Computed values

crystal; space group; method; volume [Å³ per atom]
zinc aluminum hafnium nitride ZnAl2HfN4; I-42m; vdW-DF2; 12.8